DFT results

Within PBE, L12 TiZn3 is found to have an electronic DOS in a window of about ±0.2 eV centered on the Fermi energy of 0.806 states/eV per atom and a mean Fermi speed of 3.559 10⁵ m/s.